Simulation summary

We ran HSE06 on r2SCAN geometries on a PKA on the Te sublattice of Sb₂Te₃ (antimony telluride) (tetradymite structure, site with 3 Sb neighbours, 140 atoms, T = 0 K, r2SCAN+rVV10 lattice, knock-on along [0.68 -1 0.32 0.05] at 28° to the closest bond direction, path passing 1.2 Å from the Te atom 4.1 Å ahead, one run, E_PKA = 18.8 eV) (remark: not checked against measurements) and found that its maximum potential energy along the trajectory relative to the perfect crystal is 11.46 eV.